[r²SCAN+rVV10] ordered Ta0.5Nb0.5As0.5P0.5 (Pmm2): density of electronic states g(E) within roughly 0.4 eV on either side of the Fermi level = 0.189 states/eV per atom
[vdW-DF-C09] α-stannous oxide, neutral point defect V_Sn, supercell of 32 atoms: density of electronic states g(E) within roughly 0.4 eV on either side of the Fermi level = 0.124 states/eV per atom
[DFT-PBE] Ta3Al5 (P4/mmm): density of electronic states g(E) within roughly 0.4 eV on either side of the Fermi level = 0.450 states/eV per atom
[DFT (LDA)] BaAl4 (I4/mmm), point defect Ga_Al (5-fold site), doped at 1 in 20, biaxially strained by +1.5% in the (001) plane: density of electronic states g(E) within roughly 0.4 eV on either side of the Fermi level = 0.292 states/eV per atom
[DFT-PBE] LaAg2 (Fd-3m), neutral point defect Ag_La, supercell of 24 atoms: density of electronic states g(E) within roughly 0.4 eV on either side of the Fermi level = 0.819 states/eV per atom
[SCAN] MnAl6 (Cmcm), point defect Ti_Mn, 1 of 4 replaced: density of electronic states g(E) within roughly 0.4 eV on either side of the Fermi level = 0.419 states/eV per atom
[DFT-PBEsol] NbHf2VO8 (C222) (remark: doubtful): density of electronic states g(E) within roughly 0.4 eV on either side of the Fermi level = 0.300 states/eV per atom, spin polarisation near the Fermi level = 94.05 %
[WC] Ni3Zn3Ge2 (Pmm2): density of electronic states g(E) within roughly 0.4 eV on either side of the Fermi level = 0.427 states/eV per atom